{"compound": "NbV4In", "space_group": "F-43m", "method": "r²SCAN", "n(In 5p) per atom summed over filled states": 2.6, "occupied In 5p band centre relative to E_F [eV]": -2.98}
{"compound": "MgSb4Se7", "space_group": "No. 164", "method": "r²SCAN+rVV10", "average atomic basin volume of magnesium from Bader analysis [Å3]": 6.3, "average atomic basin volume of antimony from Bader analysis [Å3]": 22.3, "average atomic basin volume of selenium from Bader analysis [Å3]": 31.2}